First-principles data

Crystal & Symmetry & Method & Calculated E$_{gap}$ [eV] & measured \\
\hline
CsI (cesium iodide) & P6$_{3}$/mmc, no. 194 & PBE & 3.72 & CsI (CsCl type, Pm-3m): band gap 6.1 eV \\